First-principles data

compound	case	theory	remark	result
V_O near the interface of orthorhombic HfO$_{2}$ with its (100) face on amorphous SiO$_{2}$	1.9 Å into the amorphous SiO2 from interface 1, at a site bonded to 2 Si, Fermi level at the VBM of orthorhombic HfO2, against O2 molecules	r²SCAN	one site in one model; not checked against measurements	formation energy of the defect with charge q = +1 5.14 eV; formation energy of the defect with charge q = 0 4.96 eV
CHCN adsorbed on Al/Cu-terminated θ-CuAl2(101)	-	r2SCAN+rVV10//rev-vdW-DF2	the same calculation in rev-vdW-DF2 missed its lab check	formation energy (gas-phase references: CH$_{4}$, NH$_{3}$, H$_{2}$) 3.36 eV
CH$_{3}$O on MeCp-covered Ir(111) (MeCp coverage 1.9 nm⁻²)	slab cell with a surface area of 1.61 nm²	optB88-vdW//rev-vdW-DF2	the same calculation in rev-vdW-DF2 missed its lab check on clean surfaces	formation energy (gas-phase references: CH$_{4}$, H$_{2}$O, H$_{2}$) 1.02 eV
HCO adsorbed on Al-terminated D023-ZrAl$_{3}$(110)	-	r2SCAN+rVV10//rev-vdW-DF2	the same calculation in rev-vdW-DF2 missed its lab check	formation energy (gas-phase references: CH$_{4}$, H$_{2}$O, H$_{2}$) 1.38 eV
BH2 adsorbed on Mo(110) precovered with 6.2 I per nm²	1.12 nm² cell	optB88-vdW//rev-vdW-DF2	the same calculation in rev-vdW-DF2 missed its lab check on clean surfaces	formation energy relative to BH$_{3}$(g) and H$_{2}$(g) -1.61 eV; change in adsorption energy relative to the clean surface (positive = weaker binding) 0.70 eV
AlH(N(CH$_{3}$)$_{3}$) on RuAl(110), mixed Al/Ru termination	-	RPBE//rev-vdW-DF2	the same calculation in rev-vdW-DF2 missed its lab check	formation energy referenced to solid Al and gas-phase CH$_{4}$, NH$_{3}$ and H$_{2}$ 1.30 eV
CH$_{3}$CH$_{2}$O adsorbed on Ru(0001) precovered with hexafluoroacetylacetonate at 1.3 per nm²	1.59 nm² cell, hfac: hexafluoroacetylacetonate	rev-vdW-DF2	this method missed its lab check on clean surfaces	formation energy (gas-phase references: CH$_{4}$, H$_{2}$O, H$_{2}$) 0.48 eV
interstitial O near the interface of SiO$_{2}$ on the polar faces of 4H-SiC	3.9 Å into the amorphous SiO2 from interface 2, the C face, (000-1), of 4H-SiC against SiO2, bonded to 2 Si at charge 0, bonded to 2 Si at charge -2, Fermi level at the VBM of 4H-SiC, against O2 molecules	r²SCAN	one site in one model; includes a wider rearrangement of the stack; its rebonding leaves an atom further out short of a bond; the defect moves or rebonds away from this site; not converged with the cell's size; its depth differs with its charge; not checked against measurements	formation energy of the defect with charge q = -2 1.39 eV